Calculated properties

Crystal  Symmetry  System  Theory  Remark  Result
isolated neutral Fe–Tc diatomic system  -  lowest electronic state found, relative to the separate atoms  scalar-relativistic PBE0  not checked against measurements  pair potential V(r) at r = 1.2 Å 32.67 eV; pair potential V(r) at r = 1.3 Å 17.89 eV; pair potential V(r) at r = 1.4 Å 9.391 eV; pair potential V(r) at r = 1.5 Å 4.770 eV; pair potential V(r) at r = 1.6 Å 2.458 eV; pair potential V(r) at r = 1.8 Å 0.557 eV
interstitial water molecule (undissociated or as an OH pair) in a-Ga2O3  -  at a site beside a void where it rests at charge 0 as a whole molecule, with O bonded to Ga at 2.20 Å  DD-PBE0  a learned potential made the glass; not checked against measurements, and a related check on crystals missed; one site in one model  energy of two hydroxyls relative to the intact molecule 0.07 eV
monoclinic HfO2  P21/c  N on O's site next to a vacancy of O, charge +3, at a 3-fold site of O, C1 symmetry, atom: the defect's N, with 1 O and 3 Hf as neighbours  DFT-r2SCAN  -  highest local vibrational mode (LVM) frequency with only this atom allowed to move 660 cm^-1; Einstein wavenumber along the intermediate principal axis (all other atoms fixed) 590 cm^-1; Einstein-oscillator wavenumber ν̃_E for one atom vibrating along its axis of smallest force constant in an otherwise rigid lattice 374 cm^-1
amorphous In-Ga-Zn oxide (In:Ga:Zn = 1:4:1)  -  O atom (bonded to 1 In and 2 Ga; 3.35 Å from the defect) at an O vacancy (charge +2; the missing O was bonded to 1 In and 2 Ga; nearest metals Ga at 2.4 Å, In at 2.5 Å, Ga at 2.9 Å, Ga at 2.9 Å and Ga at 3.3 Å)  HSE06 on r²SCAN geometries  such values missed their lab check; a learned potential made the glass  C_Q (e²qQ/h) of ¹⁷O 5.50 MHz